First-principles data

Q: What does DD-RSH-CAM give for B at an interstitial site (B_{i}) in ordered GeSe0.25S0.75 in P-1 (ordered alloy) (remark: this charge state isn't settled)?
A: The r_min(B–S), charge state q = +3 is 1.91 Å, the r_min(B–S), charge state q = +1 is 1.90 Å, the r_min(B–S), charge state q = -1 is 1.91 Å, the r_min(B–S), charge state q = -2 is 1.80 Å and the r_min(B–S), charge state q = -3 is 1.82 Å.